Computed values

| formula | space group | case | functional | remark | result | experiment |
|---|---|---|---|---|---|---|
| zinc-blende ZnTe | - | - | DFT (r2SCAN) | - | low-frequency dielectric constant 10.5 | static permittivity 9.92 |
| Mn3CoRu5Bi3 | Imm2, orthorhombic | - | DFT (r2SCAN) | - | E_f 0.13 eV per atom | - |
| Mg2Si | Fm-3m, cubic | +1.2% uniaxial strain along [001] | LDA (VWN) | doubtful: the gap is so narrow that the bands may be crossed or inverted | calculated lowest direct band-gap energy E_dir 1.703 eV | unstrained Mg2Si (fluorite, Fm-3m): smallest direct gap 2.1 eV (Γ15 to Γ1 transition, from optical spectra) |
| V4CrFe | P4/mmm, tetragonal | - | DFT (r2SCAN) | - | atomic volume 12.2 Å3/atom | - |
| BaMg2SeS2 | Immm | - | hybrid DFT (HSE06) | - | calculated lowest direct band-gap energy E_dir 2.809 eV | - |
| AgSn2Sb | R-3m, rhombohedral | - | PET-OMat-S (machine-learned potential) | without LO-TO splitting | highest phonon wavenumber at q = 0 (without LO–TO splitting) 107 cm^-1 | - |
| BaPdGe3 | I4mm, tetragonal | at 1 GPa | DFT (PBEsol) | - | atomic volume 20.9 Å3/atom | - |
| Al2Ga3BP6 | Pmm2, orthorhombic | - | DFT (PBEsol) | - | E_f -0.35 eV per atom | - |
| Re2MoS5Te | Cm, monoclinic | - | HSE06+D3(BJ) | - | maximum phonon frequency at Γ (simulation cell) 438.0 cm^-1 | - |
| Mg3Ni4Pd2Sb3 | Imm2, orthorhombic | - | optB86b-vdW | - | E_f -0.34 eV per atom | - |
| Sc2GaN3 | P-3m1, trigonal | -1% biaxial strain in the (0001) plane | hybrid DFT (HSE06) | - | calculated lowest direct band-gap energy E_dir 3.093 eV | - |
| Ti2MoZr6N3 | C2/m, monoclinic | -3% uniaxial strain along [010] | DFT (r2SCAN) | - | length of lattice vector a 5.279 Å; unit cell dimension b 9.776 Å; unit cell dimension c 7.821 Å; mass density 6.494 g/cm³; mean nearest-neighbour (NN) spacing 2.127 Å; shortest bond length from Mo to its first coordination sphere 2.077 Å | - |
| RbCrF6 | R-3, rhombohedral | -1.2% biaxial strain in the (0001) plane | DFT (r2SCAN) | - | maximum local spin moment 0.907 μB; E(ε) − E(0) 0.662 meV per atom; average in-plane stress (σ_xx + σ_yy)/2 (tensile > 0) -0.610 GPa | - |
| Ca2ZnSSe2 | Cmc21 | - | MACE-MPA-0 (machine-learned potential) | - | compression modulus 42 GPa | - |
| SrHfPt | P4/nmm, tetragonal | - | DFT (PBEsol) | - | in-plane ρλ product 12.13 10⁻¹⁶ Ω m²; ρλ along the c-axis 93.14 10⁻¹⁶ Ω m²; Poisson's ratio from the Hill-averaged bulk and shear moduli 0.311; isotropic aggregate V_P 3.147 km s⁻¹; transverse acoustic velocity v_T in polycrystalline form 1.647 km s⁻¹; Debye temperature from elastic wave velocities 184.3 K | - |
| ZnSiO3 | R3c | - | PET-OMAD-S+D3(BJ) (machine-learned potential) | - | lowest optical phonon frequency at Γ (imaginary shown as negative) 109.8 cm^-1; lattice thermal conductivity at 300 K, averaged over x, y and z 9.440 W/(m·K); in-plane (⊥ c) lattice thermal conductivity at 300 K 9.104 W/(m·K); c-axis κ_lat at 300 K 10.11 W/(m·K); average κ_L at 300 K (isotopically pure) 9.611 W/(m·K) | - |